Calculated properties

formula	case	theory	remark	Si 2p3/2 BE (vs. E_vac of the adsorbate-free surface, one-point calibration to experiment) [eV]	Si 2p3/2 binding energy shift relative to the substrate peak [eV]
Si(100)-(2×1), with one NH2 and one H on each dimer, and every NH2 on the same side of the row	surface Si atom (bonded to N and 2 Si, and to F of the adsorbate; 1.7 Å below the adsorbate-free surface's top heavy atom) beside reacted SF6 (split into F4S (with no bond to the surface) and 2 × F (on Si)), coverage 0.85 per nm²	PBEsol ΔSCF on r2SCAN+rVV10 geometries	its lab check passed, but had no case like this; other products may be lower	104.95	1.56
β-Si₃N₄ (0001) surface without adsorbates	surface Si atom (bonded to 3 N, and to N of the adsorbate; 0.2 Å below the adsorbate-free surface's top heavy atom; one of 2 alike) beside reacted HfCp(NMe2)3 (split into C11H22HfN3 (on N and Si) and H (on N)), adsorbate coverage of 0.67 per nm²	HSE06 ΔSCF on r2SCAN+rVV10 geometries	its lab check passed, but had no case like this; the surface is metastable, as it has a lower form; other products may be lower	106.41	-0.40